First-principles data

rev-vdW-DF2 predicts that CH3 adsorbed on Si-terminated NiSi2(111) precovered with 15.6 Si per nm² (1.15 nm² cell) (remark: the surface itself rearranges; the layer rearranges into a lower form than its reference) has a net Bader charge on the adsorbate of -0.62 e, a work function change on adsorption of -0.46 eV and a highest harmonic wavenumber of the adsorbate of 3025 cm-1.
HSE06 gives P on C's site next to vanadium (V, which isn't a vacancy) on Si's site in 4H-SiC in P63mc (4H polytype, charge +1, spin 1/2, on the quasi-cubic site of C and the quasi-cubic site of Si, about Cs symmetry, nucleus: V with 4 C at 1.89 to 2.40 Å, 1 P at 2.31 Å and 1 Si at 2.63 Å, part of the defect and with the most spin) (remark: not checked against measurements) a quadrupole coupling eQVzz/h of ⁵¹V of 5.57 MHz and a field-gradient asymmetry η of 0.37.
r2SCAN ΔSCF on r2SCAN+rVV10 geometries gives a Cl atom (bonded to Ta; Cl-Ta 2.25 Å; one of 2 alike) of intact adsorbed TaCl5 on bare Si(100) p(2×2) surface with tilted dimers (coverage = 0.85/nm2) (remark: not checked against measurements; partly dissociated, with a bond stretched by over 18%; at best metastable, as a reacted form is lower) an initial-state part of the Cl 2p3/2 shift (relative to Cl bonded to Ta in gaseous TaCl5, a mean over 5 such atoms) of 0.78 eV.
HSE06 gives the complex formed by an oxygen monovacancy and aluminum substituting for silicon in hafnium silicate in I41/amd, No. 141 (charge 0, spin 1/2, about Cs symmetry, nucleus: O with 1 Al at 1.72 Å and 2 Hf at 2.04 to 2.20 Å, 1.72 Å from the atom with the most spin, mean of 2 alike) an isotropic ¹⁷O hyperfine coupling a of -14.5 MHz, an axial ¹⁷O hyperfine coupling b (A∥ = a + 2b) of -3.78 MHz, a quadrupole coupling eQVzz/h of ¹⁷O of 1.66 MHz, a field-gradient asymmetry η of 0.03, a net spin on the atom (in its Voronoi cell) of 0.023 electrons and a net s spin on the atom (in its PAW sphere) of 0.002 electrons.
DD-PBE0 on r2SCAN geometries gives a single Y interstitial in H-free a-SiOC containing 9% C (net charge +1, mean of the cells) (remark: not checked against measurements; the glass is a bond-switching model; charge or spin leaves the guest in some cells; an electronic state is unsure; a lower path may be missing) a barrier to migrate 10 Å from its lowest site of 3.76 eV.
PBEsol gives S migration by the interstitial mechanism in wurtzite ZnO in P63mc (path: the lowest for long-range travel, charge 0) (remark: a rival form or path lies close; not checked against measurements) a migration volume (positive if pressure raises the barrier) of 0.6 Å³, a slope of the migration barrier with tensile biaxial strain in the (001) plane of -32 meV/%, a slope of the migration barrier with tensile strain under uniaxial stress along [100] (minimum over orientations) of -29 meV/% and a slope of the migration barrier with tensile strain under uniaxial stress along [100] (maximum over orientations) of 33 meV/%.
HSE06 + one-dimensional multiphonon theory gives the complex formed by a hydrogen interstitial defect and a gallium monovacancy in monoclinic gallium(III) oxide (gallium site having 4 oxygen neighbours, mean distance 1.84 Å, excess of spin-up over spin-down worth 1 μB at charge -1 and 0 μB at charge -2, charge -1 relaxed to a metastable form) (remark: the carrier changes its orbital on the way; the host also self-traps holes; from an extrapolated curve; near or past the s-wave limit, so it only shows fast capture; such values missed their lab check badly, and real capture can be far faster) a direct multiphonon capture cross-section at 300 K (hole capture at charge -2) of 4.8e-14 cm², a direct multiphonon capture cross-section at 150 K (hole capture at charge -2) of 8.2e-14 cm², a direct multiphonon capture cross-section at 450 K (hole capture at charge -2) of 3.6e-14 cm², a direct multiphonon capture coefficient at 300 K (hole capture at charge -2) of 2.9e-07 cm³/s and an activation energy of the capture cross-section near 300 K (hole capture at charge -2) of -0.02 eV.
r2SCAN on r2SCAN+rVV10 geometries gives one triplet O2 molecule in amorphous Nb2O5 (at one cell's lowest site, centred 2.36 Å from the nearest atom of the undisturbed glass, closest contact O to O 2.69 Å) (remark: not checked against measurements; a learned potential made the glass; the search can miss sites where the gas takes an electron or reacts) a solution energy (from the free gas, negative if bound) of 0.13 eV.
r2SCAN ΔSCF on HSE06 geometries gives an O atom (bonded to 1 Si at 1.67 Å and 1 Al at 1.85 Å with an angle of 134°; 3.7 Å from the defect's centre; 0.2 Å into the amorphous Al2O3 from the interface) at interstitial H (charge -1; 0.9 Å into the Si from the interface) in a stack of Al2O3 on Si(001) (remark: atoms' shifts narrowly missed their lab check; one small model of the interface) a core-level O 1s binding-energy shift (relative to the mean line inside the amorphous Al2O3 without the defect) of -0.85 eV.
r2SCAN+rVV10 gives the band of the Si-O stretch of OH bonded to Si (mixed with the bend of OH bonded to Si; the lower in wavenumber of 2 such; one mode per cell) at the reacting site after the step O-H* + MoCl5 → O-MoCl4* + HCl on (101)-oriented alpha-cristobalite SiO2 with 4.9 Q3 Si-OH surface sites per nm² (in-plane cell area of 1.6 nm²) (remark: not checked against measurements; the product may have lower forms) an infrared intensity (per cell, field normal to the surface) of 27 km/mol.
rev-vdW-DF2 predicts that the band of the symmetric C-H stretch of CH3 bonded to Si (2 modes per cell) at the reacting site after the step SiMe2(NMe2)2 → SiMe2(NMe2)* + NMe2* on bare α-Al2O3(0001) (1.4 nm² cell) (remark: other bonds also changed, which the equation doesn't show; the product may have lower forms) has a mean length of the stretching bonds of 1.103 Å.
harmonic transition-state theory on rev-vdW-DF2 gives the reaction Rh(acac)(CO)2* → Rh(acac)(CO)* + CO* on Rh(211) precovered with 7.3 CO per nm² (1.78 nm² cell, acac: acetylacetonate) (remark: this method missed its lab check on clean surfaces' barriers; may be too fast, as any rise to the separated fragments isn't counted) a log10 of the forward rate constant in s⁻¹ (200 °C) of 11.0, a log10 of the forward rate constant in s⁻¹ (300 °C) of 11.4, a log10 of the forward rate constant in s⁻¹ (400 °C) of 11.6 and a log10 of the reaction probability per collision from the gas (300 °C, if the layer doesn't block it) of 0.0.
HSE06-D3//r2SCAN+rVV10 predicts that O3 on the pristine SrO-terminated (001) surface of tetragonal SrTiO3 (coverage 0.83 per nm², reacted: split into O (on O and Sr) and O2 (on Sr), 1 O-O bond opened) (remark: the real surface's reconstruction is left out; other products may be lower) has a reactive adsorption energy from the gas (negative if exothermic) of -1.76 eV.
r2SCAN predicts that an O atom (bonded to 2 In and 1 Zn; 3.95 Å from the defect) at an O vacancy (charge 0; the missing O was bonded to 4 In; nearest metals In at 1.8 Å, In at 2.0 Å, In at 2.4 Å, In at 2.7 Å and In at 3.9 Å) in In-Ga-Zn oxide (amorphous, 10:1:1 metal atomic ratio) (remark: not checked against measurements; a learned potential made the glass; with the core hole its sign may differ) has an initial-state O 1s binding-energy shift (relative to its element's mean in the defect-free film) of 0.23 eV and an initial-state O 1s binding-energy shift (relative to the same atom without the defect) of 0.29 eV.
r2SCAN+rVV10 predicts that a single S atom on suspended graphene containing a 21.8° pentagon-heptagon tilt grain boundary (TS geometry for crossing the membrane) (remark: bonds of the sheet break open) has a harmonic wavenumber of the guest with the sheet held still (highest mode) of 627 cm-1, a harmonic wavenumber of the guest with the sheet held still (2nd highest mode) of 510 cm-1 and a harmonic wavenumber of the guest with the sheet held still (3rd highest mode) of 224 cm-1.
rev-vdW-DF2 predicts that the dissociation of IrCl(CO)3* into IrCl(CO)2* and CO* on the Al/Ir-terminated IrAl(110) surface precovered with 15.6 Ir atoms per nm² (in-plane cell area 1.02 nm²) (remark: this method missed its lab check on clean surfaces' barriers; the barrier may be far too high, as the path may not begin at the reactant's lowest pose) has an energy of the transition state relative to the gas-phase reactant of -3.46 eV.
HSE06 gives an In vacancy near the interface of HfO2 on In-terminated InAs(001) (0.2 Å into the InAs from interface 2, the lower cation-terminated (001) face of InAs against HfO2, at a site bonded to 2 As + 3 O) (remark: one site in one model; the defect moves or rebonds away from this site) a net spin moment (charge state -1) of 0.00 μB and a shortest distance across the vacancy, As-As (charge state -1) of 2.52 Å.
PBEsol on r2SCAN geometries gives an added Mo atom in a-TiSi2O6 (in charge state +3, E_F = (E_VBM + E_CBM)/2, averaged over the most favourable site per cell) (remark: not checked against measurements; a learned potential made the glass) a solution energy (against bulk Mo) of 1.91 eV and a solution energy (against a free Mo atom) of -5.21 eV.
TASK gives Au_Si near the SiO2/Si(001) interface (3.6 Å deep in Si, measured from interface 1) (remark: one site in one model) a transition level above valence band of Si (0/-1) of 0.28 eV.
rev-vdW-DF2//r2SCAN+rVV10 predicts that the etch step I(g) → I (on its neighbour Ge), with the surface's Ge-Ge (the named bond) parted, and Ge-H formed (the first reaction of I• near the Ge-Ge dimer bond of (*Ge)2(*GeH)GeI) on Ge(100)-(2×1), with one H on each dimer atom (1.28 nm² cell) (remark: r2SCAN+rVV10 missed its lab check on barriers; a barrierless path may exist; another bond may react more easily; semilocal DFT tends to lower or remove radicals' barriers; without the halogen atom's spin-orbit coupling) has a transition-state energy (relative to the separated reactants) of -0.87 eV.
r2SCAN-D4/SMD//B3LYP-D4 predicts that the aqueous cleavage of the Si-Si bond of SiH(OSiH3)(SiH3)-SiH3 (a cluster model of silicon's native oxide) by acid hydrolysis with H3O⁺ (3 more waters included explicitly, 1 mol dm⁻³ etchant, proceeds directly with no adduct) (remark: this method missed its lab check; probably too high, as the hydronium must stay beside the bond) has a Gibbs energy barrier at 25 °C (largest rise from the reactants or any minimum reached first) of 156.1 kJ/mol and a log10 of the Eyring rate per bond in s⁻¹ (25 °C, 1 mol/L of etchant) of -14.6.
rev-vdW-DF2 predicts that an ordered monolayer of the phosphonic acid C12H27O3P (R-PO(OH)2 → RPO3H* + ½ H2, R = dodecyl) on bare tetragonal W2N(001), of the β-Mo2N type (3.64 molecules per nm², 2 per cell) (remark: this kind of calculation missed its lab check; such changes were mostly too negative) has a change in work function on coating of -1.96 eV.
RPBE on r2SCAN geometries predicts that silver diffusion via vacancies in rhodium aluminide in Pm-3m, No. 221 (substituting for Rh, as a complex with a vacant Rh site) (remark: the same calculation in r2SCAN missed its lab check; an upper bound) has an activation energy of diffusion at a fixed vacancy concentration of 2.94 eV.
G0W0@ωB97X-D3(BJ)//ωB97X-D3(BJ) gives gaseous In(allyl)Me (name: (allyl)(methyl)indium) (remark: not checked against measurements) a binding energy of occupied level 7 (counted from the highest, with levels of like energy grouped) of 12.9 eV, a binding energy of occupied level 8 (counted from the highest, with levels of like energy grouped) of 13.5 eV, a binding energy of occupied level 9 (counted from the highest, with levels of like energy grouped) of 13.7 eV, a binding energy of occupied level 10 (counted from the highest, with levels of like energy grouped) of 14.5 eV, a binding energy of occupied level 11 (counted from the highest, with levels of like energy grouped) of 15.8 eV and a binding energy of occupied level 12 (counted from the highest, with levels of like energy grouped) of 18.3 eV.